Computed values

We ran scalar-relativistic r²SCAN on the Lu–Ir pair (neutral atoms, isolated) (lowest electronic state found, spin-unrestricted) and found that its expectation value of the S² operator with the atoms 1.6 Å apart is 0.01, its expectation value of the S² operator with the atoms 1.8 Å apart is 0.00 and its expectation value of the S² operator with the atoms 2 Å apart is 0.00.

When the P–Xe pair (neutral atoms, isolated) (lowest electronic state found, spin-unrestricted) is calculated with scalar-relativistic r²SCAN, the expectation value of the S² operator with the atoms 1.2 Å apart is 0.76, the expectation value of the S² operator with the atoms 1.3 Å apart is 0.76, the expectation value of the S² operator with the atoms 1.4 Å apart is 0.76, the expectation value of the S² operator with the atoms 1.5 Å apart is 0.76, the expectation value of the S² operator with the atoms 1.6 Å apart is 0.76 and the expectation value of the S² operator with the atoms 1.8 Å apart is 0.76.

We ran scalar-relativistic r²SCAN on an isolated pair of neutral Ne and Pt atoms (lowest electronic state found, spin-unrestricted) and found that its expectation value of the S² operator with the atoms 0.25 Å apart is 0.00, its expectation value of the S² operator with the atoms 0.3 Å apart is 0.00, its expectation value of the S² operator with the atoms 0.35 Å apart is 0.00, its expectation value of the S² operator with the atoms 0.4 Å apart is 0.00, its expectation value of the S² operator with the atoms 0.45 Å apart is 0.00 and its expectation value of the S² operator with the atoms 0.5 Å apart is 0.00.

We ran scalar-relativistic r²SCAN on the Tc–Rh pair (neutral atoms, isolated) (lowest electronic state found, spin-unrestricted) and found that its expectation value of the S² operator with the atoms 0.3 Å apart is 0.00, its expectation value of the S² operator with the atoms 0.35 Å apart is 6.00, its expectation value of the S² operator with the atoms 0.4 Å apart is 0.00, its expectation value of the S² operator with the atoms 0.45 Å apart is 2.30, its expectation value of the S² operator with the atoms 0.5 Å apart is 6.06 and its expectation value of the S² operator with the atoms 0.6 Å apart is 12.

We ran scalar-relativistic r²SCAN on the Zr–Re pair (neutral atoms, isolated) (lowest electronic state found, spin-unrestricted) and found that its expectation value of the S² operator with the atoms 0.35 Å apart is 0.78, its expectation value of the S² operator with the atoms 0.4 Å apart is 3.76, its expectation value of the S² operator with the atoms 0.45 Å apart is 0.76, its expectation value of the S² operator with the atoms 0.5 Å apart is 0.75, its expectation value of the S² operator with the atoms 0.6 Å apart is 0.75 and its expectation value of the S² operator with the atoms 0.7 Å apart is 0.75.

When the Li–Cr pair (neutral atoms, isolated) (lowest electronic state found, spin-unrestricted) is calculated with scalar-relativistic r²SCAN, the expectation value of the S² operator with the atoms 0.07 Å apart is 3.75, the expectation value of the S² operator with the atoms 0.1 Å apart is 3.75, the expectation value of the S² operator with the atoms 0.125 Å apart is 3.75, the expectation value of the S² operator with the atoms 0.15 Å apart is 3.75, the expectation value of the S² operator with the atoms 0.2 Å apart is 3.75 and the expectation value of the S² operator with the atoms 0.25 Å apart is 3.75.

We ran scalar-relativistic r²SCAN on the Ga–Re pair (neutral atoms, isolated) (lowest electronic state found, spin-unrestricted) and found that its expectation value of the S² operator with the atoms 0.35 Å apart is 0.00, its expectation value of the S² operator with the atoms 0.4 Å apart is 0.00, its expectation value of the S² operator with the atoms 0.45 Å apart is 0.00, its expectation value of the S² operator with the atoms 0.5 Å apart is 0.00, its expectation value of the S² operator with the atoms 0.6 Å apart is 0.00 and its expectation value of the S² operator with the atoms 0.7 Å apart is 0.00.

We ran scalar-relativistic r²SCAN on the Nb–Tl pair (neutral atoms, isolated) (lowest electronic state found, spin-unrestricted) and found that its expectation value of the S² operator with the atoms 2.4 Å apart is 12.01 and its expectation value of the S² operator with the atoms 2.6 Å apart is 12.01.

When the Cr–Os pair (neutral atoms, isolated) (lowest electronic state found, spin-unrestricted) is calculated with scalar-relativistic r²SCAN, the expectation value of the S² operator with the atoms 0.7 Å apart is 2.07, the expectation value of the S² operator with the atoms 0.8 Å apart is 2.05, the expectation value of the S² operator with the atoms 0.9 Å apart is 2.05, the expectation value of the S² operator with the atoms 1 Å apart is 2.06, the expectation value of the S² operator with the atoms 1.1 Å apart is 2.04 and the expectation value of the S² operator with the atoms 1.2 Å apart is 2.01.

We ran scalar-relativistic r²SCAN on the Ca–Rh pair (neutral atoms, isolated) (lowest electronic state found, spin-unrestricted) and found that its expectation value of the S² operator with the atoms 2 Å apart is 0.76.

When the F–Sc pair (neutral atoms, isolated) (lowest electronic state found, spin-unrestricted) is calculated with scalar-relativistic r²SCAN, the expectation value of the S² operator with the atoms 0.125 Å apart is 0.00, the expectation value of the S² operator with the atoms 0.15 Å apart is 0.00, the expectation value of the S² operator with the atoms 0.2 Å apart is 0.00, the expectation value of the S² operator with the atoms 0.25 Å apart is 0.00, the expectation value of the S² operator with the atoms 0.3 Å apart is 0.00 and the expectation value of the S² operator with the atoms 0.35 Å apart is 0.00.

We ran scalar-relativistic r²SCAN on the B–In pair (neutral atoms, isolated) (lowest electronic state found, spin-unrestricted) and found that its expectation value of the S² operator with the atoms 1.5 Å apart is 2.01, its expectation value of the S² operator with the atoms 1.6 Å apart is 2.07, its expectation value of the S² operator with the atoms 1.8 Å apart is 2.16 and its expectation value of the S² operator with the atoms 2 Å apart is 2.12.

When the Sr–Cd pair (neutral atoms, isolated) (lowest electronic state found, spin-unrestricted) is calculated with scalar-relativistic r²SCAN, the expectation value of the S² operator with the atoms 0.3 Å apart is 2.07, the expectation value of the S² operator with the atoms 0.35 Å apart is 2.02, the expectation value of the S² operator with the atoms 0.4 Å apart is 0.83, the expectation value of the S² operator with the atoms 0.45 Å apart is 6.02, the expectation value of the S² operator with the atoms 0.5 Å apart is 2.01 and the expectation value of the S² operator with the atoms 0.6 Å apart is 6.01.

When the Ge–Se pair (neutral atoms, isolated) (lowest electronic state found, spin-unrestricted) is calculated with scalar-relativistic r²SCAN, the expectation value of the S² operator with the atoms 1.2 Å apart is 0.00, the expectation value of the S² operator with the atoms 1.3 Å apart is 0.00, the expectation value of the S² operator with the atoms 1.4 Å apart is 0.00, the expectation value of the S² operator with the atoms 1.5 Å apart is 0.00, the expectation value of the S² operator with the atoms 1.6 Å apart is 0.00 and the expectation value of the S² operator with the atoms 1.8 Å apart is 0.00.

When the O–Sn pair (neutral atoms, isolated) (lowest electronic state found, spin-unrestricted) is calculated with scalar-relativistic r²SCAN, the expectation value of the S² operator with the atoms 0.2 Å apart is 2.01, the expectation value of the S² operator with the atoms 0.25 Å apart is 2.01, the expectation value of the S² operator with the atoms 0.3 Å apart is 2.01, the expectation value of the S² operator with the atoms 0.35 Å apart is 2.01, the expectation value of the S² operator with the atoms 0.4 Å apart is 2.01 and the expectation value of the S² operator with the atoms 0.45 Å apart is 2.02.

When the S–Ar pair (neutral atoms, isolated) (lowest electronic state found, spin-unrestricted) is calculated with scalar-relativistic r²SCAN, the expectation value of the S² operator with the atoms 1 Å apart is 0.00, the expectation value of the S² operator with the atoms 1.1 Å apart is 0.00, the expectation value of the S² operator with the atoms 1.2 Å apart is 0.00, the expectation value of the S² operator with the atoms 1.3 Å apart is 0.00, the expectation value of the S² operator with the atoms 1.4 Å apart is 0.00 and the expectation value of the S² operator with the atoms 1.5 Å apart is 0.00.